Computed values

Calculations on tetragonal dibarium titanate (Ba₂TiO₄) [I4/mmm, no. 139] with a calculation of effective masses (r²SCAN on HSE06's structure, without spin-orbit coupling) yield an average hole effective mass (r2SCAN) of 1.45 m_0, a conduction-band density of states effective mass of 2.03 m_0, an effective electron mass m_n* in the direction of lowest mass of 0.49 m_0, a splitting between the lowest and next conduction bands at the conduction band minimum of 0.97 eV, a hole density-of-states effective mass of 3.66 m_0 and a lowest hole effective mass in any crystal direction of 1.00 m_0.